Calculated properties

Task: estimate the ωB97M-V//ωB97X-D3(BJ) result for gaseous ZrCl2Br2 (name: dibromodichlorozirconium).
Answer: vertical ionisation energy (VIE) 11.02 eV

Q: What does B2GP-PLYP-D3(BJ)//ωB97X-D3(BJ) give for gaseous TaEtCl3 (name: trichloro(ethyl)tantalum) (remark: not checked against measurements)?
A: The vertical ionisation energy (VIE) is 7.00 eV, the adiabatic IP (cation undergoes rearrangement) is 6.57 eV and the VEA is 1.00 eV.

Q: What does B2GP-PLYP-D3(BJ)//ωB97X-D3(BJ) give for gaseous Htfac (name: trifluoroacetylacetone (enol))?
A: The vertical ionisation energy (VIE) is 10.05 eV and the adiabatic electron affinity EA_ad is 0.73 eV.

Task: estimate the B2GP-PLYP-D3(BJ)//ωB97X-D3(BJ) result for gaseous CCl3Br (name: bromotrichloromethane).
Answer: vertical ionisation energy (VIE) 10.86 eV

Task: estimate the PBE0-D3(BJ)//ωB97X-D3(BJ) result for gaseous RhO3 (name: rhodium trioxide) (remark: not checked against measurements).
Answer: vertical ionisation energy (VIE) 11.27 eV

Q: What does r2SCAN-D4//ωB97X-D3(BJ) give for gaseous Ge(OH)(OtBu) (name: (tert-butoxo)(hydroxo)germanium) (remark: not checked against measurements)?
A: The vertical ionisation energy (VIE) is 9.04 eV, the adiabatic IE is 8.71 eV, the adiabatic electron affinity EA_ad is 0.28 eV and the anion vertical electron detachment energy (VEDE) is 0.70 eV.

Task: estimate the r2SCAN-D4//ωB97X-D3(BJ) result for gaseous GaMe(nBu) (name: butyl(methyl)gallium) (remark: not checked against measurements).
Answer: vertical ionisation energy (VIE) 6.71 eV, adiabatic IE 5.61 eV, VEA 0.44 eV, adiabatic electron affinity EA_ad 0.96 eV and anion vertical electron detachment energy (VEDE) 1.23 eV

Task: estimate the B2GP-PLYP-D3(BJ)//ωB97X-D3(BJ) result for gaseous SnF4(C2H4) (name: (ethylene)tetrafluorotin) (remark: not checked against measurements).
Answer: vertical ionisation energy (VIE) 11.89 eV, adiabatic ionization potential (cation consists of loosely bound fragments) 10.24 eV, VEA 0.95 eV, adiabatic electron affinity EA_ad 2.18 eV and anion vertical electron detachment energy (VEDE) 3.74 eV

Task: estimate the r2SCAN-D4//ωB97X-D3(BJ) result for gaseous Ga(NEtMe)3 (name: tris(ethylmethylamido)gallium) (remark: this method's mean absolute error is over its lab check's limit).
Answer: vertical ionisation energy (VIE) 6.79 eV

Q: What does PBE0-D3(BJ)//ωB97X-D3(BJ) give for gaseous CoMe(CO)4 (name: tetracarbonyl(methyl)cobalt) (remark: not checked against measurements; the double hybrid and the other functionals disagree)?
A: The vertical ionisation energy (VIE) is 8.40 eV, the adiabatic IE is 7.63 eV and the EA_ad (rearranged anion structure) is 1.32 eV.

Q: What does r2SCAN-D4//ωB97X-D3(BJ) give for gaseous GeCl(OH)3 (name: chlorotrihydroxygermane) (remark: not checked against measurements)?
A: The vertical ionisation energy (VIE) is 11.06 eV, the adiabatic IE is 10.69 eV, the adiabatic electron affinity EA_ad is 1.00 eV and the anion vertical electron detachment energy (VEDE) is 3.08 eV.

Q: What does PBE0-D3(BJ)//ωB97X-D3(BJ) give for gaseous ZnMe2(NMe3) (name: dimethyl(trimethylamine)zinc) (remark: not checked against measurements)?
A: The vertical ionisation energy (VIE) is 8.28 eV and the adiabatic IE is 7.36 eV.